Calculated properties

When a neutral Ga vacancy in In9Ga2Sn in Pmmm (24-atom cell) is calculated with r2SCAN meta-GGA, the N(E) within ~0.4 eV of E_F is 0.433 states/eV per atom.
We ran HSE06 hybrid DFT on a neutral scandium vacancy defect (Vac_Sc) in cubic ZrSc6S8 in Fm-3m (supercell of 30 atoms) and found that its N(E) within ~0.4 eV of E_F is 0.359 states/eV per atom.
When ZrPtPd4 in F-43m is calculated with HSE06 hybrid DFT, the N(E) within ~0.4 eV of E_F is 0.472 states/eV per atom, the G_VRH is 65.81 GPa, the E_Hill is 177.2 GPa, the C11 is 276.0 GPa, the C12 is 149.6 GPa and the C44 is 67.60 GPa.
We ran DFT (PBEsol) on a zinc substitutional on platinum (Zn_Pt) (site 3 of 4) in tetragonal Sn2AlPt9 in P4/mmm (1 out of 36) and found that its N(E) within ~0.4 eV of E_F is 0.355 states/eV per atom.
When Ni2MnFe in C2 is calculated with HSE06 hybrid DFT, the N(E) within ~0.4 eV of E_F is 0.288 states/eV per atom, the spin polarization ratio near the Fermi energy is -21.78 % and the largest local spin magnetic moment μ_spin is 3.757 μB.
We ran DFT (PBEsol) on Cr substituting for Ge in Ni2Ge in P63/mmc (8.33% Cr) and found that its N(E) within ~0.4 eV of E_F is 0.656 states/eV per atom, its spin polarization ratio near the Fermi energy is 12.16 %, its total magnetization of the cell is 2.779 μB and its largest local spin magnetic moment μ_spin is 2.299 μB.
When an arsenic substitutional on silicon (As_Si) in Mn5Si3-type pentavanadium trisilicide (1 out of 12) is calculated with DFT (PBEsol), the N(E) within ~0.4 eV of E_F is 0.883 states/eV per atom, the total magnetization of the cell is 0.000 μB and the largest local spin magnetic moment μ_spin is 0.000 μB.
We ran HSE06 hybrid DFT on an iridium substitutional on titanium (Ir_Ti) in NiAs-type titanium(II) selenide (1 out of 18) (remark: doubtful: the cells may differ in a second way, such as a distortion that only some of them made, so their differences needn't come from the stated change) and found that its N(E) within ~0.4 eV of E_F is 0.470 states/eV per atom.
When neutral antisite tin on the indium sublattice (Sn_In) (site 1 of 4) in orthorhombic Sn2In6Ag3Au5 in Pmm2 (supercell of 32 atoms) is calculated with HSE06 hybrid DFT, the N(E) within ~0.4 eV of E_F is 0.272 states/eV per atom.
When tetragonal CuPt2Mo4Nb in P-4m2 is calculated with HSEsol, the N(E) within ~0.4 eV of E_F is 0.568 states/eV per atom.
We ran HSE06 hybrid DFT on a neutral palladium vacancy defect (Vac_Pd) (site 2 of 7) in monoclinic In5Pd11 in P2/m (supercell of 32 atoms) and found that its N(E) within ~0.4 eV of E_F is 0.227 states/eV per atom.
We ran DFT (PBEsol) on a neutral Cu vacancy (13-fold site) in Au4Cu3 in I4/mmm (35-atom cell) and found that its N(E) within ~0.4 eV of E_F is 0.305 states/eV per atom.
When a neutral zirconium vacancy defect (Vac_Zr) (next to 3 C) in trigonal AlZr3CN in P-3m1 (supercell of 36 atoms) is calculated with optB88-vdW, the N(E) within ~0.4 eV of E_F is 0.449 states/eV per atom.
When rhombohedral AgPd2IrO6 in R3 is calculated with optB86b-vdW, the N(E) within ~0.4 eV of E_F is 0.650 states/eV per atom.
We ran r2SCAN+SOC on monoclinic Sn4Ga2In5 in C2/m and found that its N(E) within ~0.4 eV of E_F is 0.439 states/eV per atom.
When a bromine substitutional on oxygen (Br_O) (next to 1 Cu) in orthorhombic distrontium copper trioxide in Immm (1 out of 15) is calculated with WC, the N(E) within ~0.4 eV of E_F is 0.175 states/eV per atom.